Calculated properties

[ωB97M-V/C-PCM//B3LYP-D4 with no outer waters] reaction [Mn(C2H4NO2)(H2O)4]⁺ + C2H4NO2⁻ ⇌ [Mn(C2H4NO2)2(H2O)2] + 2 H2O in aqueous solution, ligand, in any protonation state: glycinate (remark: the same calculation in ωB97M-V/SMD missed its lab check): log K for binding at 25 °C = 11.8
[LC-ωPBE-D3(BJ)/SMD//B3LYP-D4 with no outer waters] the aqueous equilibrium [Ru(H2O)6]²⁺ + Br⁻ ⇌ [RuBr(H2O)5]⁺ + H2O (remark: the same calculation in ωB97M-V/SMD missed its lab check; the method's mean absolute error on like measurements is 10.4 log units): log K for binding at 25 °C = 9.0
[r2SCAN-D4/SMD//B3LYP-D4 with no outer waters] the aqueous equilibrium [Ga(H2O)6]³⁺ + C5H7NO4²⁻ ⇌ [Ga(C5H7NO4)(H2O)3]⁺ + 3 H2O, ligand, in any protonation state: L-glutamate (remark: the same calculation in ωB97M-V/SMD missed its lab check; the method's mean absolute error on like measurements is 10.1 log units): log K for binding at 25 °C = 31.4
[PBE0-D3(BJ)/SMD//B3LYP-D4 with no outer waters] aqueous equilibrium [In(C6H4O2)2(H2O)2]⁻ + C6H4O2²⁻ ⇌ [In(C6H4O2)3]³⁻ + 2 H2O, ligand, in any protonation state: catecholate (remark: the same calculation in ωB97M-V/SMD missed its lab check; the method's mean absolute error on like measurements is 10.0 log units): log K for binding at 25 °C = 19.3
[LC-ωPBE-D3(BJ)/SMD//B3LYP-D4 with no outer waters] aqueous equilibrium [Co(C2H4NO2)2(H2O)2] + C2H4NO2⁻ ⇌ [Co(C2H4NO2)3]⁻ + 2 H2O, ligand, in any protonation state: glycinate (remark: the same calculation in ωB97M-V/SMD missed its lab check; the method's mean absolute error on like measurements is 10.4 log units): log K for binding at 25 °C = 10.7
[r2SCAN-D4/SMD//B3LYP-D4 with 12 explicit outer waters] reaction [Ru(C2H3N3)(H2O)5]²⁺ + C2H3N3 ⇌ [Ru(C2H3N3)2(H2O)4]²⁺ + H2O in aqueous solution, ligand, in any protonation state: 1,2,4-triazole (remark: the same calculation in ωB97M-V/SMD missed its lab check; the method's mean absolute error on like measurements is 2.9 log units): log K for binding at 25 °C = 10.7
[PBE0-D3(BJ)/SMD//B3LYP-D4 with 12 explicit outer waters] [CeF2(H2O)6]²⁺ + F⁻ = [CeF3(H2O)5]⁺ + H2O in aqueous solution (remark: the same calculation in ωB97M-V/SMD missed its lab check; the method's mean absolute error on like measurements is 3.3 log units): log K for binding at 25 °C = 5.6
[r2SCAN-D4/SMD//B3LYP-D4 with no outer waters] the aqueous equilibrium [Cu(CN)(H2O)3] + CN⁻ ⇌ [Cu(CN)2(H2O)]⁻ + 2 H2O, ligand, in any protonation state: cyanide (remark: the same calculation in ωB97M-V/SMD missed its lab check; the method's mean absolute error on like measurements is 10.1 log units): log K for binding at 25 °C = 16.7
[LC-ωPBE-D3(BJ)/SMD//B3LYP-D4 with no outer waters] displacement of 2 H2O from aqueous [Rh(H2O)6]³⁺ by one C2H7NO to form [Rh(C2H7NO)(H2O)4]³⁺, ligand, in any protonation state: ethanolamine (remark: the same calculation in ωB97M-V/SMD missed its lab check; the method's mean absolute error on like measurements is 10.4 log units; a structure keeps a stray imaginary mode): log K for binding at 25 °C = 19.8
[r2SCAN-D4/SMD//B3LYP-D4 with no outer waters] complex formation step Ba(H2O)9²⁺ + F⁻ ⇄ BaF(H2O)7⁺ + 2 H2O in aqueous medium (remark: the same calculation in ωB97M-V/SMD missed its lab check; the method's mean absolute error on like measurements is 10.1 log units): log K for binding at 25 °C = 9.1
[LC-ωPBE-D3(BJ)/SMD//B3LYP-D4 with no outer waters] formation of [Co(C2H3N3)2(H2O)4]³⁺ from [Co(C2H3N3)(H2O)5]³⁺ and C2H3N3 in water with loss of H2O, ligand, in any protonation state: 1,2,4-triazole (remark: the same calculation in ωB97M-V/SMD missed its lab check; the method's mean absolute error on like measurements is 10.4 log units): log K for binding at 25 °C = 10.0
[r2SCAN-D4/SMD//B3LYP-D4 with 12 explicit outer waters] formation of [Rh(C3H4N2)(H2O)5]³⁺ from [Rh(H2O)6]³⁺ and C3H4N2 in water with loss of H2O, ligand, in any protonation state: imidazole (remark: the same calculation in ωB97M-V/SMD missed its lab check; the method's mean absolute error on like measurements is 2.9 log units): log K for binding at 25 °C = 12.1